First-principles data

r2SCAN+rVV10 gives tetragonal ZrO2 in P42/nmc with Sn at 6.25% of the cation sites and uncompensated O vacancies at 1.56% of the O sites (stress-free, one quasi-random Zr30Sn2O63 cell) a volume per cation of 33.73 Å3.

r2SCAN+rVV10 predicts that polar orthorhombic (Pca21) Hf0.5Zr0.5O2 with Y on 6.25% of the cation sites and compensating vacancies on 1.56% of the O sites ((001) film at +3% biaxial strain, one quasi-random Hf15Zr15Y2O63 cell) has a volume per cation of 35.33 Å3, an average polar anion displacement relative to the fluorite structure of 0.233 Å and a mean in-plane stress (tensile positive) of 11.0 GPa.

r2SCAN+rVV10 predicts that La–Ti co-doped polar o-phase HfO2 (Pca2_1) with La on 12.5% and Ti on 6.25% of cation sites, compensated by vacancies on 3.12% of O sites (stress-free, one quasi-random Hf26La4Ti2O62 cell) (remark: the polar phase is strongly distorted) has a volume per cation of 34.47 Å3 and an average polar anion displacement relative to the fluorite structure of 0.178 Å.

r2SCAN+rVV10 gives Mg-substituted wurtzite ZnO (16.7% cation-site substitution) ((0001) film at 0% biaxial strain, one quasi-random Zn40Mg8O48 cell, uniform polarization reversal through the layered hexagonal structure) a V/N_cation at the transition state of 21.57 Å3, a lattice parameter ratio c/a of the transition-state structure of 1.476 and a calculated band gap E_g (at the transition state) of 1.89 eV.

r2SCAN+rVV10 gives tetragonal (P42/nmc) HfO2 with Ba on 3.12% of the cation sites and compensating vacancies on 1.56% of the O sites (clamped to the polar phase's (111) plane at +2% biaxial strain, in its own lowest orientation, one quasi-random Hf31BaO63 cell) (remark: the tetragonal cell is distorted, and is tetragonal only on average) a volume per cation of 33.80 Å3 and a mean in-plane stress (tensile positive) of 5.1 GPa.

r2SCAN+rVV10 gives ZrO2:(Y,Nb) in the polar Pca2₁ phase, on 6.25% and 6.25% of cation sites respectively (stress-free, one quasi-random Zr28Y2Nb2O64 cell, uniform polarization reversal through the tetragonal structure) a V/N_cation at the transition state of 34.18 Å3 and a calculated band gap E_g (at the transition state) of 3.76 eV.

r2SCAN+rVV10 predicts that polar orthorhombic (Pca21) HfO2 ((001) film at 0% biaxial strain, lowest unconstrained path found for polarization reversal in 32 formula units) has a V/N_cation at the transition state of 33.15 Å3 and a calculated band gap E_g (at the transition state) of 5.07 eV.

r2SCAN+rVV10 predicts that In-substituted wurtzite GaN (41.7% cation-site substitution) (stress-free, one quasi-random Ga28In20N48 cell, lowest unconstrained path found for polarization reversal in 48 formula units) has a V/N_cation at the transition state of 26.51 Å3, a lattice parameter ratio c/a of the transition-state structure of 1.643 and a calculated band gap E_g (at the transition state) of 1.07 eV.

r2SCAN+rVV10 predicts that ZrO2 (Pca2₁) doped with Ge at 6.25% of the cation sublattice ((111) film at -2% biaxial strain, one quasi-random Zr30Ge2O64 cell) has a volume per cation of 33.12 Å3, an average polar anion displacement relative to the fluorite structure of 0.243 Å and a mean in-plane stress (tensile positive) of -7.9 GPa.

r2SCAN+rVV10 gives La–Sc co-doped polar o-phase HfO2 (Pca2_1) with La on 6.25% and Sc on 6.25% of cation sites, compensated by vacancies on 3.12% of O sites (stress-free, one quasi-random Hf28La2Sc2O62 cell, uniform polarization reversal with the polar and spacer layers swapping roles) a V/N_cation at the transition state of 33.68 Å3 and a calculated band gap E_g (at the transition state) of 4.25 eV.

r2SCAN+rVV10 predicts that ZrO2, polar orthorhombic phase (Pca21) ((111) film at +1% biaxial strain, lowest unconstrained path found for polarization reversal in 32 formula units) (remark: the saddle is unconfirmed) has a V/N_cation at the transition state of 33.88 Å3 and a calculated band gap E_g (at the transition state) of 4.52 eV.

r2SCAN+rVV10 gives B-substituted GaN in the layered hexagonal phase, kept flat, with B at 8.33% cation-site occupancy (clamped to the wurtzite phase's (0001) plane at -1% biaxial strain, one quasi-random Ga44B4N48 cell) a volume per cation of 22.09 Å3, a c/a lattice parameter ratio of 1.723 and a mean in-plane stress (tensile positive) of -18.0 GPa.

r2SCAN+rVV10 predicts that polar orthorhombic (Pca21) Hf0.5Zr0.5O2 with Gd on 6.25% of the cation sites and compensating vacancies on 1.56% of the O sites ((001) film at +3% biaxial strain, one quasi-random Hf15Zr15Gd2O63 cell, lowest unconstrained path found for polarization reversal in 32 formula units) (remark: 4f levels left out) has a V/N_cation at the transition state of 35.55 Å3 and a calculated band gap E_g (at the transition state) of 3.80 eV.

r2SCAN+rVV10 gives cation–anion codoped Pca2₁ HfO2 (Ta on 3.12% of cation sites, N on 1.56% of anion sites) (stress-free, one quasi-random Hf31TaO63N cell, lowest unconstrained path found for polarization reversal in 32 formula units) a V/N_cation at the transition state of 32.79 Å3 and a calculated band gap E_g (at the transition state) of 4.13 eV.

r2SCAN+rVV10 gives wurtzite GaN with Sc on 25% of the cation sites ((0001) film at 0% biaxial strain, one quasi-random Ga36Sc12N48 cell, uniform polarization reversal through the layered hexagonal structure) a V/N_cation at the transition state of 22.59 Å3, a lattice parameter ratio c/a of the transition-state structure of 1.496 and a calculated band gap E_g (at the transition state) of 2.44 eV.

r2SCAN+rVV10 predicts that Mg-doped monoclinic HfO2 (P21/c) with Mg on 3.12% of cation sites and charge-compensating vacancies on 1.56% of O sites (clamped to the polar phase's (001) plane at +2% biaxial strain, in its own lowest orientation, one quasi-random Hf31MgO63 cell) has a volume per cation of 34.35 Å3 and a mean in-plane stress (tensile positive) of -0.1 GPa.